Simulation summary

* amorphous In-Ga oxide (In:Ga = 2:1), O atom (neighbours Ga at 1.94 Å (which has 4 O), In at 2.17 Å (5 O), In at 2.18 Å (6 O), In at 2.24 Å (6 O)), defect-free, quenched sample 5, rearranged to a lower form, 1 eV broadening, energy scale calibrated to ZnO's measured peak: r²SCAN with half a core hole (remark: such values missed their lab check; a learned potential made the glass) O K-edge absorption threshold (taken at a cross-section of 0.25 Mb) 532.15 eV, spectral centroid E_c of the oxygen K-edge absorption in the range 528 to 548 eV 538.72 eV, energy of the 1st of 3 peaks in the oxygen K-edge X-ray absorption spectrum 533.9 eV, energy of the 2nd of 3 maxima in the oxygen K-edge X-ray absorption spectrum 539.7 eV, O K-edge XAS peak energy E_peak (3rd of 3) 545.1 eV
* amorphous In-Zn-O with In:Zn = 1:5, O atom (neighbours Zn at 1.99 Å (which has 5 O), Zn at 2.00 Å (4 O), Zn at 2.01 Å (4 O), Zn at 2.03 Å (4 O)), defect-free, melt-quenched sample 3, broadened by 1 eV, energy scale aligned to the experimental peak of ZnO: r²SCAN with a full core hole (remark: such values missed their lab check; a learned potential made the glass) O K-edge absorption threshold (taken at a cross-section of 0.25 Mb) 532.08 eV, spectral centroid E_c of the oxygen K-edge absorption in the range 528 to 548 eV 538.38 eV, energy of the 1st of 3 peaks in the oxygen K-edge X-ray absorption spectrum 536.7 eV, energy of the 2nd of 3 maxima in the oxygen K-edge X-ray absorption spectrum 542.7 eV, O K-edge XAS peak energy E_peak (3rd of 3) 544.9 eV
* amorphous oxide with a metal composition of In:Ga:Zn = 2:1:1, O atom (neighbours Zn at 1.89 Å (which has 3 O), Zn at 1.99 Å (4 O), In at 2.16 Å (4 O), In at 2.28 Å (6 O); 2.69 Å from the defect) at an O vacancy (charge 0; the missing O was bonded to 2 In and 2 Zn; nearest metals Zn at 1.6 Å, In at 1.9 Å, In at 2.2 Å, Zn at 2.4 Å and In at 3.5 Å), spectrum broadened by 1 eV, photon energies calibrated using the experimental ZnO peak: LAK with a full core hole on r²SCAN geometries (remark: such values missed their lab check; a learned potential made the glass) O K-edge absorption threshold (taken at a cross-section of 0.25 Mb) 531.46 eV, spectral centroid E_c of the oxygen K-edge absorption in the range 528 to 548 eV 538.19 eV, energy of the 1st of 2 peaks in the oxygen K-edge X-ray absorption spectrum 535.0 eV, energy of the 2nd of 2 maxima in the oxygen K-edge X-ray absorption spectrum 538.7 eV
* amorphous Ga2O3, O atom (neighbours Ga at 1.86 Å (which has 4 O), Ga at 1.87 Å (4 O), Ga at 1.92 Å (4 O); 2.07 Å from the defect) at an O vacancy (charge +2; the missing O was bonded to 3 Ga; nearest metals Ga at 2.1 Å, Ga at 2.2 Å, Ga at 3.0 Å, Ga at 3.1 Å and Ga at 3.3 Å), 1 eV broadening, energy scale calibrated to ZnO's measured peak: LAK with a full core hole on r²SCAN geometries (remark: such values missed their lab check; a learned potential made the glass) O K-edge absorption threshold (taken at a cross-section of 0.25 Mb) 532.85 eV, spectral centroid E_c of the oxygen K-edge absorption in the range 528 to 548 eV 538.66 eV, energy of the 1st of 2 peaks in the oxygen K-edge X-ray absorption spectrum 533.9 eV, energy of the 2nd of 2 maxima in the oxygen K-edge X-ray absorption spectrum 536.9 eV
* amorphous oxide with a metal composition of In:Ga:Zn = 2:1:3, O atom (of a hydroxyl; neighbours Zn at 2.10 Å (which has 4 O), In at 2.24 Å (6 O), In at 2.30 Å (6 O); H at 0.984 Å; 0.98 Å from the defect) at interstitial H (charge +1; as a hydroxyl; nearest metals Zn at 2.4 Å, Zn at 2.4 Å, In at 2.5 Å, In at 2.6 Å and In at 2.7 Å), spectrum broadened by 1 eV, photon energies calibrated using the experimental ZnO peak: LAK with a full core hole on r²SCAN geometries (remark: such values missed their lab check; a learned potential made the glass) O K-edge absorption threshold (taken at a cross-section of 0.25 Mb) 533.66 eV, spectral centroid E_c of the oxygen K-edge absorption in the range 528 to 548 eV 539.20 eV, energy of the 1st of 2 peaks in the oxygen K-edge X-ray absorption spectrum 536.6 eV, energy of the 2nd of 2 maxima in the oxygen K-edge X-ray absorption spectrum 538.1 eV
* low-density amorphous InGaZnO4 (5.53 g/cm³), O atom (neighbours Ga at 1.81 Å (which has 4 O), In at 2.11 Å (6 O), In at 2.34 Å (5 O); 3.36 Å from the defect) at an O vacancy (charge +2; the missing O was bonded to 1 Ga and 2 Zn; nearest metals Zn at 2.3 Å, Ga at 2.3 Å, Ga at 3.0 Å, Zn at 3.2 Å and Ga at 3.8 Å), spectrum broadened by 1 eV, photon energies calibrated using the experimental ZnO peak: r²SCAN with half a core hole (remark: such values missed their lab check; a learned potential made the glass; includes a lasting rearrangement of the glass) O K-edge absorption threshold (taken at a cross-section of 0.25 Mb) 531.52 eV, spectral centroid E_c of the oxygen K-edge absorption in the range 528 to 548 eV 538.50 eV, energy of the 1st of 3 peaks in the oxygen K-edge X-ray absorption spectrum 533.4 eV, energy of the 2nd of 3 maxima in the oxygen K-edge X-ray absorption spectrum 537.5 eV, O K-edge XAS peak energy E_peak (3rd of 3) 543.6 eV
* amorphous In-Zn oxide (In:Zn = 1:2), O atom (neighbours Zn at 2.04 Å (which has 4 O), Zn at 2.08 Å (4 O), In at 2.19 Å (4 O), In at 2.20 Å (6 O); 2.49 Å from the defect) at an O vacancy (charge +2; the missing O was bonded to 4 In; nearest metals In at 2.4 Å, In at 2.4 Å, In at 2.5 Å, In at 2.7 Å and Zn at 3.0 Å), 1 eV broadening, energy scale calibrated to ZnO's measured peak: LAK with a full core hole on r²SCAN geometries (remark: such values missed their lab check; a learned potential made the glass; the structure isn't a minimum in HSE06) O K-edge absorption threshold (taken at a cross-section of 0.25 Mb) 531.46 eV, spectral centroid E_c of the oxygen K-edge absorption in the range 528 to 548 eV 537.98 eV, energy of the 1st of 2 peaks in the oxygen K-edge X-ray absorption spectrum 533.8 eV, energy of the 2nd of 2 maxima in the oxygen K-edge X-ray absorption spectrum 538.8 eV
* amorphous Ga-Zn-O with Ga:Zn = 1:5, O atom (neighbours Zn at 1.87 Å (which has 4 O), Zn at 1.91 Å (4 O), Zn at 2.01 Å (4 O), Zn at 2.02 Å (4 O)), defect-free, melt-quenched sample 6, broadened by 1 eV, energy scale aligned to the experimental peak of ZnO: r²SCAN with a full core hole (remark: such values missed their lab check; a learned potential made the glass) O K-edge absorption threshold (taken at a cross-section of 0.25 Mb) 532.18 eV, spectral centroid E_c of the oxygen K-edge absorption in the range 528 to 548 eV 538.76 eV, energy of the 1st of 2 peaks in the oxygen K-edge X-ray absorption spectrum 536.9 eV, energy of the 2nd of 2 maxima in the oxygen K-edge X-ray absorption spectrum 541.2 eV
* amorphous In-Ga-Zn oxide (In:Ga:Zn = 1:3:2), O atom (neighbours Ga at 1.83 Å (which has 4 O), Ga at 1.85 Å (4 O), Zn at 1.96 Å (4 O)), defect-free, quenched sample 7, 1 eV broadening, energy scale calibrated to ZnO's measured peak: LAK with a full core hole on r²SCAN geometries (remark: such values missed their lab check; a learned potential made the glass) O K-edge absorption threshold (taken at a cross-section of 0.25 Mb) 532.80 eV, spectral centroid E_c of the oxygen K-edge absorption in the range 528 to 548 eV 538.67 eV, energy of the 1st of 2 peaks in the oxygen K-edge X-ray absorption spectrum 535.2 eV, energy of the 2nd of 2 maxima in the oxygen K-edge X-ray absorption spectrum 537.9 eV
* amorphous Ga-Zn-O with Ga:Zn = 2:1, O atom (neighbours Ga at 1.90 Å (which has 4 O), Ga at 1.91 Å (4 O), Zn at 1.97 Å (4 O), Zn at 2.14 Å (5 O)), defect-free, melt-quenched sample 6, broadened by 1 eV, energy scale aligned to the experimental peak of ZnO: LAK with a full core hole on r²SCAN geometries (remark: such values missed their lab check; a learned potential made the glass) O K-edge absorption threshold (taken at a cross-section of 0.25 Mb) 533.18 eV, spectral centroid E_c of the oxygen K-edge absorption in the range 528 to 548 eV 538.68 eV, energy of the 1st of 2 peaks in the oxygen K-edge X-ray absorption spectrum 535.0 eV, energy of the 2nd of 2 maxima in the oxygen K-edge X-ray absorption spectrum 544.7 eV
* amorphous In-Zn oxide (In:Zn = 5:1), O atom (neighbours In at 2.08 Å (which has 5 O), In at 2.12 Å (5 O), In at 2.24 Å (6 O), In at 2.27 Å (6 O); 3.43 Å from the defect) at an O vacancy (charge +2; the missing O was bonded to 4 In; nearest metals In at 2.3 Å, In at 2.5 Å, In at 2.6 Å, In at 2.7 Å and Zn at 3.2 Å), 1 eV broadening, energy scale calibrated to ZnO's measured peak: r²SCAN with a full core hole (remark: such values missed their lab check; a learned potential made the glass) O K-edge absorption threshold (taken at a cross-section of 0.25 Mb) 531.21 eV, spectral centroid E_c of the oxygen K-edge absorption in the range 528 to 548 eV 538.38 eV, energy of the 1st of 3 peaks in the oxygen K-edge X-ray absorption spectrum 533.1 eV, energy of the 2nd of 3 maxima in the oxygen K-edge X-ray absorption spectrum 538.8 eV, O K-edge XAS peak energy E_peak (3rd of 3) 541.3 eV
* amorphous In-Ga-O with In:Ga = 1:2, O atom (neighbours Ga at 1.85 Å (which has 4 O), Ga at 1.87 Å (4 O), Ga at 1.91 Å (4 O); 2.35 Å from the defect) at an O vacancy (charge +2; the missing O was bonded to 4 Ga; nearest metals Ga at 2.1 Å, Ga at 2.1 Å, Ga at 2.1 Å, Ga at 2.2 Å and Ga at 3.3 Å), spectrum broadened by 1 eV, photon energies calibrated using the experimental ZnO peak: r²SCAN with a full core hole (remark: such values missed their lab check; a learned potential made the glass) O K-edge absorption threshold (taken at a cross-section of 0.25 Mb) 532.76 eV, spectral centroid E_c of the oxygen K-edge absorption in the range 528 to 548 eV 538.99 eV, energy of the 1st of 4 peaks in the oxygen K-edge X-ray absorption spectrum 534.0 eV, energy of the 2nd of 4 maxima in the oxygen K-edge X-ray absorption spectrum 536.0 eV, O K-edge XAS peak energy E_peak (3rd of 4) 539.2 eV, O K-edge NEXAFS peak position (4th of 4) 542.0 eV
* amorphous oxide with a metal composition of In:Ga:Zn = 10:1:1, O atom (neighbours Zn at 1.88 Å (which has 3 O), In at 2.18 Å (5 O), In at 2.29 Å (6 O), In at 2.36 Å (6 O); 2.85 Å from the defect) at an O vacancy (charge +2; the missing O was bonded to 2 In and 1 Zn; nearest metals In at 2.4 Å, Zn at 2.5 Å, In at 2.6 Å, In at 3.3 Å and In at 3.6 Å), spectrum broadened by 1 eV, photon energies calibrated using the experimental ZnO peak: r²SCAN with half a core hole (remark: such values missed their lab check; a learned potential made the glass; the structure isn't a minimum in HSE06; includes a lasting rearrangement of the glass) O K-edge absorption threshold (taken at a cross-section of 0.25 Mb) 530.74 eV, spectral centroid E_c of the oxygen K-edge absorption in the range 528 to 548 eV 538.31 eV, energy of the 1st of 2 peaks in the oxygen K-edge X-ray absorption spectrum 533.8 eV, energy of the 2nd of 2 maxima in the oxygen K-edge X-ray absorption spectrum 537.9 eV
* amorphous In-Zn-O with In:Zn = 2:1, O atom (neighbours In at 2.02 Å (which has 5 O), In at 2.10 Å (6 O), In at 2.13 Å (6 O)), defect-free, melt-quenched sample 7, broadened by 1 eV, energy scale aligned to the experimental peak of ZnO: LAK with a full core hole on r²SCAN geometries (remark: such values missed their lab check; a learned potential made the glass) O K-edge absorption threshold (taken at a cross-section of 0.25 Mb) 531.36 eV, spectral centroid E_c of the oxygen K-edge absorption in the range 528 to 548 eV 538.23 eV, energy of the 1st of 2 peaks in the oxygen K-edge X-ray absorption spectrum 533.2 eV, energy of the 2nd of 2 maxima in the oxygen K-edge X-ray absorption spectrum 537.5 eV
* amorphous Ga-Zn-O with Ga:Zn = 1:2, O atom (neighbours Zn at 1.80 Å (which has 3 O), Ga at 1.89 Å (4 O), Zn at 1.99 Å (5 O), Zn at 2.16 Å (4 O); 3.59 Å from the defect) at an O vacancy (charge +2; the missing O was bonded to 1 Ga and 3 Zn; nearest metals Zn at 2.5 Å, Zn at 2.7 Å, Zn at 2.8 Å, Zn at 2.9 Å and Ga at 3.0 Å), spectrum broadened by 1 eV, photon energies calibrated using the experimental ZnO peak: r²SCAN with half a core hole (remark: such values missed their lab check; a learned potential made the glass; includes a lasting rearrangement of the glass) O K-edge absorption threshold (taken at a cross-section of 0.25 Mb) 532.12 eV, spectral centroid E_c of the oxygen K-edge absorption in the range 528 to 548 eV 539.32 eV, energy of the 1st of 3 peaks in the oxygen K-edge X-ray absorption spectrum 537.5 eV, energy of the 2nd of 3 maxima in the oxygen K-edge X-ray absorption spectrum 538.9 eV, O K-edge XAS peak energy E_peak (3rd of 3) 546.9 eV
* amorphous Ga-Zn oxide (Ga:Zn = 5:1), O atom (neighbours Ga at 1.83 Å (which has 4 O), Ga at 1.92 Å (4 O), Ga at 1.96 Å (5 O), Zn at 2.39 Å (5 O); 3.71 Å from the defect) at an O vacancy (charge +2; the missing O was bonded to 3 Ga; nearest metals Ga at 1.9 Å, Ga at 2.6 Å, Ga at 2.8 Å, Ga at 3.0 Å and Ga at 3.0 Å), 1 eV broadening, energy scale calibrated to ZnO's measured peak: r²SCAN with half a core hole (remark: such values missed their lab check; a learned potential made the glass; includes a lasting rearrangement of the glass) O K-edge absorption threshold (taken at a cross-section of 0.25 Mb) 532.93 eV, spectral centroid E_c of the oxygen K-edge absorption in the range 528 to 548 eV 539.25 eV, energy of the 1st of 3 peaks in the oxygen K-edge X-ray absorption spectrum 538.2 eV, energy of the 2nd of 3 maxima in the oxygen K-edge X-ray absorption spectrum 542.7 eV, O K-edge XAS peak energy E_peak (3rd of 3) 545.1 eV
* amorphous In2O3, O atom (neighbours In at 2.00 Å (which has 5 O), In at 2.08 Å (6 O), In at 2.11 Å (5 O)), defect-free, quenched sample 7, 1 eV broadening, energy scale calibrated to ZnO's measured peak: r²SCAN with a full core hole (remark: such values missed their lab check; a learned potential made the glass) O K-edge absorption threshold (taken at a cross-section of 0.25 Mb) 531.40 eV, spectral centroid E_c of the oxygen K-edge absorption in the range 528 to 548 eV 538.46 eV, energy of the 1st of 3 peaks in the oxygen K-edge X-ray absorption spectrum 532.8 eV, energy of the 2nd of 3 maxima in the oxygen K-edge X-ray absorption spectrum 536.5 eV, O K-edge XAS peak energy E_peak (3rd of 3) 541.3 eV
* amorphous In-Ga-Zn oxide (In:Ga:Zn = 3:2:1), O atom (neighbours Ga at 1.90 Å (which has 4 O), Ga at 1.99 Å (4 O), In at 2.26 Å (6 O), In at 2.41 Å (6 O)), defect-free, quenched sample 3, 1 eV broadening, energy scale calibrated to ZnO's measured peak: LAK with a full core hole on r²SCAN geometries (remark: such values missed their lab check; a learned potential made the glass) O K-edge absorption threshold (taken at a cross-section of 0.25 Mb) 532.40 eV, spectral centroid E_c of the oxygen K-edge absorption in the range 528 to 548 eV 538.02 eV, energy of the 1st of 2 peaks in the oxygen K-edge X-ray absorption spectrum 534.2 eV, energy of the 2nd of 2 maxima in the oxygen K-edge X-ray absorption spectrum 536.6 eV
* amorphous Ga-Zn-O with Ga:Zn = 1:1, O atom (neighbours Ga at 1.83 Å (which has 4 O), Ga at 1.83 Å (4 O), Zn at 1.99 Å (4 O)), defect-free, melt-quenched sample 4, broadened by 1 eV, energy scale aligned to the experimental peak of ZnO: LAK with a full core hole on r²SCAN geometries (remark: such values missed their lab check; a learned potential made the glass) O K-edge absorption threshold (taken at a cross-section of 0.25 Mb) 532.57 eV, spectral centroid E_c of the oxygen K-edge absorption in the range 528 to 548 eV 538.89 eV, energy of the 1st of 2 peaks in the oxygen K-edge X-ray absorption spectrum 535.6 eV, energy of the 2nd of 2 maxima in the oxygen K-edge X-ray absorption spectrum 539.1 eV
* amorphous In-Ga-Zn oxide (In:Ga:Zn = 1:3:6), O atom (neighbours Ga at 1.81 Å (which has 4 O), Zn at 1.96 Å (5 O), In at 2.11 Å (6 O)), defect-free, quenched sample 6, 1 eV broadening, energy scale calibrated to ZnO's measured peak: LAK with a full core hole on r²SCAN geometries (remark: such values missed their lab check; a learned potential made the glass) O K-edge absorption threshold (taken at a cross-section of 0.25 Mb) 532.11 eV, spectral centroid E_c of the oxygen K-edge absorption in the range 528 to 548 eV 538.33 eV, energy of the 1st of 3 peaks in the oxygen K-edge X-ray absorption spectrum 534.7 eV, energy of the 2nd of 3 maxima in the oxygen K-edge X-ray absorption spectrum 539.6 eV, O K-edge XAS peak energy E_peak (3rd of 3) 544.9 eV
* amorphous oxide with a metal composition of In:Ga:Zn = 4:1:1, O atom (of those within 4 Å) whose 1s level changes most at an O vacancy (charge +2): r²SCAN with half a core hole (remark: such values missed their lab check; a learned potential made the glass; some sites include a lasting rearrangement of the glass) mean O K-edge absorption onset over 31 sites (cross-section threshold 0.25 Mb, 1 eV broadening, calibrated to the measured ZnO peak) 531.36 eV, O K-edge onset (σ = 0.25 Mb, 1 eV broadening, calibrated to expt. ZnO peak, min. of 31 sites) 530.20 eV, O K-edge XANES onset energy (maximum across 31 sites, 0.25 Mb cross-section criterion, 1 eV broadening, energy scale aligned with the measured ZnO peak) 532.45 eV, standard deviation (1σ) of the O K-edge absorption onset over 31 sites 0.53 eV, mean O K-edge absorption threshold energy over the 5 sites coordinated to 2 In and 1 Ga (defined at 0.25 Mb, 1 eV broadening, energy axis calibrated on the measured ZnO peak) 531.76 eV, mean O K-edge absorption onset over the 4 sites bonded to 2 In, 1 Ga and 1 Zn (cross-section threshold 0.25 Mb, 1 eV broadening, calibrated to the measured ZnO peak) 531.41 eV
* amorphous In-Zn-O with In:Zn = 1:3, O atom (neighbours Zn at 1.95 Å (which has 4 O), Zn at 2.01 Å (4 O), Zn at 2.02 Å (4 O), In at 2.28 Å (6 O)), defect-free, melt-quenched sample 5, broadened by 1 eV, energy scale aligned to the experimental peak of ZnO: LAK with a full core hole on r²SCAN geometries (remark: such values missed their lab check; a learned potential made the glass) O K-edge absorption threshold (taken at a cross-section of 0.25 Mb) 531.83 eV, spectral centroid E_c of the oxygen K-edge absorption in the range 528 to 548 eV 538.39 eV, energy of the 1st of 3 peaks in the oxygen K-edge X-ray absorption spectrum 534.0 eV, energy of the 2nd of 3 maxima in the oxygen K-edge X-ray absorption spectrum 537.6 eV, O K-edge XAS peak energy E_peak (3rd of 3) 546.4 eV
* amorphous In-Ga-Zn oxide (In:Ga:Zn = 1:4:1), mean spectrum of 8 random O atoms, defect-free, quenched sample 7, 1 eV broadening, energy scale calibrated to ZnO's measured peak: r²SCAN with half a core hole (remark: such values missed their lab check; a learned potential made the glass) O K-edge absorption threshold (taken at a cross-section of 0.25 Mb) 532.26 eV, spectral centroid E_c of the oxygen K-edge absorption in the range 528 to 548 eV 539.11 eV, energy of the 1st of 2 peaks in the oxygen K-edge X-ray absorption spectrum 535.3 eV, energy of the 2nd of 2 maxima in the oxygen K-edge X-ray absorption spectrum 538.1 eV
* amorphous In-Ga oxide (In:Ga = 3:1), O atom (neighbours Ga at 1.95 Å (which has 6 O), In at 2.00 Å (4 O), In at 2.08 Å (5 O)), defect-free, quenched sample 5, 1 eV broadening, energy scale calibrated to ZnO's measured peak: r²SCAN with a full core hole (remark: such values missed their lab check; a learned potential made the glass) O K-edge absorption threshold (taken at a cross-section of 0.25 Mb) 531.22 eV, spectral centroid E_c of the oxygen K-edge absorption in the range 528 to 548 eV 538.61 eV, energy of the 1st of 5 peaks in the oxygen K-edge X-ray absorption spectrum 532.4 eV, energy of the 2nd of 5 maxima in the oxygen K-edge X-ray absorption spectrum 535.2 eV, O K-edge XAS peak energy E_peak (3rd of 5) 538.5 eV, O K-edge NEXAFS peak position (4th of 5) 540.4 eV
* amorphous oxide with a metal composition of In:Ga:Zn = 5:1:3, O atom (neighbours Ga at 1.79 Å (which has 4 O), Zn at 1.92 Å (5 O), In at 2.20 Å (6 O)), defect-free, melt-quenched sample 5, broadened by 1 eV, energy scale aligned to the experimental peak of ZnO: r²SCAN with half a core hole (remark: such values missed their lab check; a learned potential made the glass) O K-edge absorption threshold (taken at a cross-section of 0.25 Mb) 532.18 eV, spectral centroid E_c of the oxygen K-edge absorption in the range 528 to 548 eV 538.79 eV, energy of the 1st of 2 peaks in the oxygen K-edge X-ray absorption spectrum 535.0 eV, energy of the 2nd of 2 maxima in the oxygen K-edge X-ray absorption spectrum 538.8 eV
* amorphous oxide with a metal composition of In:Ga:Zn = 2:3:1, O atom (neighbours Ga at 1.80 Å (which has 4 O), In at 2.09 Å (5 O), In at 2.15 Å (5 O); 3.24 Å from the defect) at an O vacancy (charge +2; the missing O was bonded to 2 Ga and 1 Zn; nearest metals Ga at 1.7 Å, Ga at 2.3 Å, Zn at 2.5 Å, Ga at 3.4 Å and Zn at 3.7 Å), spectrum broadened by 1 eV, photon energies calibrated using the experimental ZnO peak: r²SCAN with half a core hole (remark: such values missed their lab check; a learned potential made the glass; includes a lasting rearrangement of the glass) O K-edge absorption threshold (taken at a cross-section of 0.25 Mb) 531.64 eV, spectral centroid E_c of the oxygen K-edge absorption in the range 528 to 548 eV 538.72 eV, energy of the 1st of 4 peaks in the oxygen K-edge X-ray absorption spectrum 533.9 eV, energy of the 2nd of 4 maxima in the oxygen K-edge X-ray absorption spectrum 537.0 eV, O K-edge XAS peak energy E_peak (3rd of 4) 539.8 eV, O K-edge NEXAFS peak position (4th of 4) 542.4 eV
* amorphous oxide with a metal composition of In:Ga:Zn = 1:2:1, O atom (neighbours Ga at 1.80 Å (which has 4 O), Ga at 1.83 Å (4 O), Zn at 1.94 Å (4 O)), defect-free, melt-quenched sample 5, broadened by 1 eV, energy scale aligned to the experimental peak of ZnO: r²SCAN with a full core hole (remark: such values missed their lab check; a learned potential made the glass) O K-edge absorption threshold (taken at a cross-section of 0.25 Mb) 532.57 eV, spectral centroid E_c of the oxygen K-edge absorption in the range 528 to 548 eV 538.98 eV, energy of the 1st of 2 peaks in the oxygen K-edge X-ray absorption spectrum 535.7 eV, energy of the 2nd of 2 maxima in the oxygen K-edge X-ray absorption spectrum 541.3 eV
* amorphous In-Ga-Zn oxide (In:Ga:Zn = 3:1:1), O atom (of a hydroxyl; neighbours In at 2.17 Å (which has 5 O), In at 2.37 Å (6 O), In at 2.55 Å (6 O); H at 0.993 Å; 0.99 Å from the defect) at interstitial H (charge +1; as a hydroxyl; nearest metals In at 2.4 Å, Zn at 2.6 Å, In at 2.6 Å, In at 2.9 Å and Ga at 3.0 Å), 1 eV broadening, energy scale calibrated to ZnO's measured peak: r²SCAN with half a core hole (remark: such values missed their lab check; a learned potential made the glass) O K-edge absorption threshold (taken at a cross-section of 0.25 Mb) 532.63 eV, spectral centroid E_c of the oxygen K-edge absorption in the range 528 to 548 eV 539.69 eV, energy of the 1st of 5 peaks in the oxygen K-edge X-ray absorption spectrum 536.7 eV, energy of the 2nd of 5 maxima in the oxygen K-edge X-ray absorption spectrum 538.8 eV, O K-edge XAS peak energy E_peak (3rd of 5) 540.0 eV, O K-edge NEXAFS peak position (4th of 5) 541.7 eV
* amorphous In-Zn-O with In:Zn = 1:1, O atom (of a hydroxyl; neighbours Zn at 2.07 Å (which has 4 O), Zn at 2.07 Å (4 O), Zn at 2.07 Å (4 O); H at 0.987 Å; 0.99 Å from the defect) at interstitial H (charge +1; as a hydroxyl; nearest metals Zn at 2.3 Å, Zn at 2.3 Å, Zn at 2.6 Å, Zn at 2.9 Å and In at 3.0 Å), spectrum broadened by 1 eV, photon energies calibrated using the experimental ZnO peak: LAK with a full core hole on r²SCAN geometries (remark: such values missed their lab check; a learned potential made the glass) O K-edge absorption threshold (taken at a cross-section of 0.25 Mb) 533.73 eV, spectral centroid E_c of the oxygen K-edge absorption in the range 528 to 548 eV 539.35 eV, energy of the 1st of 2 peaks in the oxygen K-edge X-ray absorption spectrum 538.0 eV, energy of the 2nd of 2 maxima in the oxygen K-edge X-ray absorption spectrum 544.2 eV